At the DFT (PBEsol) level, orthorhombic Cd3ZnSe2Te2 [Cmm2, orthorhombic] shows a hole mass (harmonic mean over directions) of 0.139 m_e, a shear modulus (Hill average) of 16.66 GPa, a Young's modulus (Hill average) of 44.85 GPa, a Poisson's ratio (Hill average) of 0.346, a longitudinal speed of sound in a polycrystal of 3.507 km/s and a transverse speed of sound in a polycrystal of 1.702 km/s. At the vdW-DF-cx level, a nanosheet of monoclinic In2SeS [Cm, monoclinic] (1 layer thick) (remark: doubtful) shows a hole mass (harmonic mean over directions) of 3.697 m_e. According to revPBE+D3(BJ), GaAl4P5 [Imm2] has a hole mass (harmonic mean over directions) of 0.330 m_e. At the DFT (PBE) level, YNbO4 [P2/c] shows a hole mass (harmonic mean over directions) of 1.795 m_e. According to DFT (r2SCAN), rhombohedral GeSb2Se4 [R3m, rhombohedral] has a hole mass (harmonic mean over directions) of 0.152 m_e. According to DFT (PBEsol), rhombohedral InGaS3 [R32, rhombohedral] has a hole mass (harmonic mean over directions) of 0.623 m_e, a shear modulus (Hill average) of 27.58 GPa, a Young's modulus (Hill average) of 74.80 GPa, an elastic constant C11 of 138.0 GPa and an elastic constant C12 of 79.58 GPa. According to LDA (VWN), MoSSe [P63mc] has a hole mass (harmonic mean over directions) of 0.790 m_e. According to WC, rhombohedral YGaO3 [R-3c, rhombohedral] has a hole mass (harmonic mean over directions) of 1.249 m_e. According to DFT-LDA, Zr2SnPtS8 [C2/m] has a hole mass (harmonic mean over directions) of 0.635 m_e. According to DFT (PBE), tetragonal Ba2ZrTiO6 [P4mm, tetragonal] (remark: doubtful) has a hole mass (harmonic mean over directions) of 1.347 m_e. According to LAK, CdSnO3 [C2/m] (remark: doubtful) has a hole mass (harmonic mean over directions) of 1.629 m_e. According to DFT (PBE), tetragonal CsKRb2I2Br2 [I-4m2, tetragonal] (remark: doubtful) has a hole mass (harmonic mean over directions) of 1.171 m_e. At the DFT (r2SCAN) level, a sheet of Pb3Bi2Sb4Te12 (remark: doubtful) shows a hole mass (harmonic mean over directions) of 0.395 m_e. According to DFT (PBE), rhombohedral CaAl2SnO6 [R-3, rhombohedral] (remark: doubtful) has a hole mass (harmonic mean over directions) of 2.556 m_e. According to revTPSS, a nanosheet of W2MoTeS3Se2 has a hole mass (harmonic mean over directions) of 0.557 m_e and an energy of mixing from W2MoS4Se2 and W2MoTe4Se2 as such sheets of 3.848 meV/atom. According to GLLB-SC, monoclinic GeBiSbTe4 [P2_1/m, monoclinic] has a hole mass (harmonic mean over directions) of 0.081 m_e. At the PBE+D3 level, monoclinic In2GaAsP2 [Cc, monoclinic] shows a hole mass (harmonic mean over directions) of 0.146 m_e. At the DFT (r2SCAN) level, orthorhombic MgCdHgTe3 [Imm2, orthorhombic] shows a hole mass (harmonic mean over directions) of 0.228 m_e. According to DFT (r2SCAN), AlInGa6N8 [Cm] has a hole mass (harmonic mean over directions) of 0.567 m_e and an energy of mixing from InGa3N4 and AlGa3N4 in the Cm structure of 5.133 meV/atom. According to PBE+D3, rhombohedral InGaSe2 [R3m, rhombohedral] has a hole mass (harmonic mean over directions) of 0.122 m_e. At the optB86b-vdW level, W2Se3Te [P21/m] shows a hole mass (harmonic mean over directions) of 1.002 m_e. According to DFT (PBEsol), cubic KRbHfCl6 [F-43m, cubic] (remark: doubtful) has a hole mass (harmonic mean over directions) of 1.436 m_e. According to LDA+SOC, rhombohedral CsKGe2I6 [R3m, rhombohedral] has a hole mass (harmonic mean over directions) of 0.203 m_e. According to GLLB-SC, a nanosheet of Al8Te4SeS3 has a hole mass (harmonic mean over directions) of 0.235 m_e.